Q: What does r²SCAN give for Ca substituting for Ta in C15 TaV2 [Fd-3m] (1 in 8)?
A: The substitution energy E<sub>sub</sub> is 4.23 eV.

Q: What does HSE give for the Ta<sub>V</sub> defect in VMo<sub>2</sub>CrN<sub>4</sub> [P3m1] (1-in-4 replacement)?
A: The DOS near E<sub>F</sub> (about ±0.4 eV) is 0.222 states/eV per atom, the spin polarization P close to the Fermi level is -1.78 %, the total spin moment per cell is 5.798 μ_B and the largest atomic spin magnetic moment is 2.290 μ_B.

Q: What does MS0 give for Cs2TlSb [P21/m] (remark: doubtful: it includes the strain energy of another functional's geometry)?
A: The formation energy per atom is -0.39 eV atom⁻¹.

Task: estimate the TM result for MgFePd<sub>6</sub> [P4/mmm].
Answer: total magnetic moment per atom 0.54 Bohr magnetons per atom

Q: What does r²SCAN give for the neutral V<sub>Ta</sub> defect in ordered Ta<sub>0.5</sub>Nb<sub>0.5</sub>W [Fm-3m] (32-site supercell)?
A: The mean radial shift ⟨Δr⟩ of the defect's first neighbours (negative if inward) is -0.066 angstrom and the maximum host-atom displacement Δr<sub>max</sub> is 0.066 angstrom.

Task: estimate the vdW-DF-cx result for PdNi<sub>3</sub>GeSi [P3m1].
Answer: DOS near E<sub>F</sub> (about ±0.2 eV) 0.561 states/eV per atom

Q: What does r2SCAN+D3(BJ) give for the Lu<sub>Ta</sub> defect (site 1 of 2) in 6R-TaS<sub>2</sub> [R3m] (1-in-8 replacement)?
A: The lattice parameter a is 3.397 angstrom, the c-axis lattice parameter is 35.64 angstrom, the average distance from the dopant site to its 6 nearest neighbors is 2.559 angstrom and the change in average atomic volume is 2.951 %.

Q: What does r2SCAN+SOC give for VIr<sub>5</sub> [Cmmm] (remark: doubtful: it includes the strain energy of another functional's geometry)?
A: The formation energy per atom is -0.35 eV atom⁻¹.

Q: What does r²SCAN give for ordered Ti<sub>5</sub>Ta<sub>0.5</sub>Nb<sub>0.5</sub>Sb<sub>2</sub> [I-42m]?
A: The DOS near E<sub>F</sub> (about ±0.4 eV) is 1.299 states/eV per atom and the alloy formation enthalpy from the P-4m2 parent compounds Ti<sub>5</sub>TaSb<sub>2</sub> and Ti<sub>5</sub>NbSb<sub>2</sub> is -0.509 meV atom⁻¹.

Task: estimate the sX-LDA result for Pd<sub>2</sub>Ge [I4/mmm].
Answer: DOS near E<sub>F</sub> (about ±0.2 eV) 0.361 states/eV per atom and Fermi velocity averaged over the Fermi surface 8.401 10⁵ m/s

Q: What does r²SCAN give for the (110) surface of MgY2Ag [P4/mmm] (10.4 Å film)?
A: The average nearest-neighbour interatomic distance is 3.073 angstrom, the distance between the top and bottom atomic planes of the slab is 7.936 angstrom and the shortest interatomic contact is 2.989 angstrom.

Q: What does HSE give for the neutral Al<sub>Ca</sub> defect in CaPt<sub>4</sub>Al<sub>6</sub> [P-6m2] (66-atom simulation cell, with respect to the elemental phases) (remark: doubtful: it includes the strain energy of another functional's geometry)?
A: The formation energy E<sub>f</sub> is 2.75 eV.

Task: estimate the HLE16 result for ordered Cd<sub>0.6</sub>Zn<sub>0.4</sub>S<sub>0.4</sub>Se<sub>0.6</sub> [Cm].
Answer: calculated largest energy gap near the Fermi level 1.955 eV and calculated energy separation between the highest filled and lowest empty states 1.955 eV

Task: estimate the LDA result for a neutral S vacancy (next to 2 Cd and 2 Ga) in AgCd2GaS2Se2 [Pm] (32-atom cell).
Answer: calculated energy separation between the highest filled and lowest empty states 0.000 eV

Q: What does SevenNet-0 (machine-learned potential) give for SrHfPt [P4/nmm] (remark: doubtful: it relaxed to a cell whose proportions differ from the given one's by over 8%)?
A: The lowest optical phonon frequency at Γ (imaginary shown as negative) is 46.11 cm^-1.

Task: estimate the r²SCAN result for the (100) surface of AgCd<sub>2</sub>AlO<sub>4</sub> [I-42m] (7.6 Å slab).
Answer: EA 6.10 eV